Computed values

monoclinic Ga₃InAs₂Sb₂ (Pm), (001) in-plane biaxial strain of -1% by PBE => longest Ga–X distance (X = first-shell neighbor) 2.714 Å, εzz (z normal to the (001) plane) 0.514 %
monoclinic GaFe₂As (P2₁), (001) in-plane biaxial strain of +2% by LDA => longest Ga–X distance (X = first-shell neighbor) 2.898 Å, εzz (z normal to the (001) plane) -1.841 %